DFT results

Within BEEF-vdW on rescaled rev-vdW-DF2 geometries, N migration toward the Si-terminated (011) face of PtSi from below (b < a < c, 1.3×10¹⁴ N atoms/cm², outward from the best site 2.37 to 4.73 Å down to the best site in the top 2.37 Å) (remark: not checked against measurements) is found to have an overall energy barrier without zero-point correction of 0.87 eV.

Within r²SCAN+rVV10 on rescaled rev-vdW-DF2 geometries, outward diffusion of F at the Ti(0001) surface (1.9 F atoms/nm², from its most stable site up to 2.15 Å deep to that on the surface) (remark: not checked against measurements; magnetic, but relaxed without spin) is found to have an overall energy barrier without zero-point correction of 0.24 eV.

Within RPBE//r²SCAN+rVV10, the ligand transfer F* + TiCl4 → Cl* + TiFCl3, which hands Cl to a top Al atom (originally bonded to 2 O and 2 F) on fluorinated α-Al2O3(0001), with 10.2 F per nm² (1.37 nm² cell) (remark: r2SCAN+rVV10 missed its lab check on barriers; a higher saddle may lie on the way; a lower path may exist; a more strongly bound state lies off this path; the starting site has a lower form) is found to have a maximum energy climb along the path through desorption, from any state to a later one of 0.33 eV.

The etch step *Ru + *Br → RuBr(g) (the Ru is an adatom, and takes Br from the terrace) on Ru(10-10) with 1.1×10¹⁴ Br/cm² on its terrace (cell area 0.92 nm²) was studied in rev-vdW-DF2//r²SCAN+rVV10 (remark: not checked against measurements; another form of the site takes a further ligand with no barrier; its electronic state is in doubt; r2SCAN+rVV10's magnetism here may be an artefact; the open-shell product is less sure), where its maximum energy climb along the path through desorption, from any state to a later one equals 6.78 eV.

outward diffusion of N at the Cu(100) surface (the most weakly bound atom of an adsorbed layer of 5.1 N atoms/nm² (3 per cell), with the others left on the surface, from its most stable site 2.15 to 4.3 Å deep to that up to 2.15 Å deep) was studied in BEEF-vdW on rescaled rev-vdW-DF2 geometries (remark: not checked against measurements), where its overall energy barrier without zero-point correction equals 0.96 eV.

P penetration into Ti5Si3(0001) (Si/Ti termination) (P areal density 2.1 nm⁻², initial state: most stable surface site, final state: most stable subsurface site no deeper than 2.15 Å) was studied in RPBE on rescaled rev-vdW-DF2 geometries (remark: not checked against measurements), where its overall energy barrier without zero-point correction equals 2.25 eV.

Within RPBE//r²SCAN+rVV10, the ligand transfer F* + AlCl3 → Cl* + AlFCl2, which hands Cl to a top Hf atom (originally bonded to 6 F) on HfF4(100) (1.52 nm² cell) (remark: r2SCAN+rVV10 missed its lab check on barriers; a more strongly bound state lies off this path) is found to have a maximum energy climb along the path through desorption, from any state to a later one of 0.53 eV.

Within rev-vdW-DF2, N diffusion toward the bulk at the W(100) surface (1.2 N atoms/nm², from the lowest-energy site within 2.15 Å below the surface to the lowest-energy site at a depth of 2.15–4.3 Å) (remark: this method missed its lab check) is found to have an overall energy barrier without zero-point correction of 1.40 eV, a ZPE(TS) − ZPE(IS) of -0.02 eV and a frequency factor at 300 °C of 6.6e+12 s⁻¹.

The ligand transfer F* + Al(CH3)2(OCH3) → OCH3* + AlF(CH3)2, which hands OCH3 to a top Zr atom (originally bonded to 6 F) on β-ZrF4(100) (1.54 nm² cell) was studied in ωB97M-V//r²SCAN+rVV10 (remark: r2SCAN+rVV10 missed its lab check on barriers; a higher saddle may lie on the way; a lower path may exist; a more strongly bound state lies off this path), where its maximum energy climb along the path through desorption, from any state to a later one equals 1.84 eV.

outward diffusion of H at the Mo/Si-terminated tetragonal MoSi2(110) surface (the most weakly bound atom of an adsorbed layer of 9.3 H atoms/nm² (5 per cell), with the others left on the surface, from its most stable site up to 2.15 Å deep to that on the surface) was studied in RPBE on rescaled rev-vdW-DF2 geometries (remark: not checked against measurements), where its overall energy barrier without zero-point correction equals 0.22 eV.

fluorine outdiffusion at the molybdenum (100) surface (8 F adatoms per cell (10.1 nm⁻²), the most weakly bound one resurfacing from its preferred site at most 2.15 Å deep to its preferred surface site while the rest remain adsorbed) was studied in BEEF-vdW on rescaled rev-vdW-DF2 geometries (remark: not checked against measurements; a lower route may have been missed; the saddle leads to a state with another adatom moved), where its overall energy barrier without zero-point correction equals 0.00 eV.

fluorine in-diffusion at the Ni-terminated δ-Ni2Si(100) surface (b < a < c, 1.9 × 10¹⁴ cm⁻² F, initial state the most stable surface site, final state the most stable site up to 2.15 Å deep) was studied in r²SCAN+rVV10 on rescaled rev-vdW-DF2 geometries (remark: not checked against measurements; the saddle leads to a state with a displaced host atom), where its overall energy barrier without zero-point correction equals 3.92 eV.